Calculations on Cu9SbAs2S12 (space group I-42m) with r2SCAN meta-GGA yield a mean Bader atomic volume of copper of 13.5 Å3, a mean Bader atomic volume of antimony of 19.9 Å3, a mean Bader atomic volume of arsenic of 15.9 Å3 and a mean Bader atomic volume of sulfur of 22.7 Å3. Calculations on Zr2PtAl2 (space group No. 127) with r2SCAN meta-GGA yield a mean Bader atomic volume of zirconium of 16.1 Å3, a mean Bader atomic volume of platinum of 33.1 Å3 and a mean Bader atomic volume of aluminum of 13.0 Å3. Calculations on Mg2ZnSn (space group No. 123) with r2SCAN meta-GGA yield a mean Bader atomic volume of magnesium of 7.2 Å3, a mean Bader atomic volume of zinc of 27.0 Å3 and a mean Bader atomic volume of tin of 39.4 Å3. Calculations on CaCu2Au10 (space group No. 69) with r2SCAN meta-GGA yield a mean Bader atomic volume of calcium of 13.7 Å3, a mean Bader atomic volume of copper of 11.5 Å3 and a mean Bader atomic volume of gold of 19.7 Å3.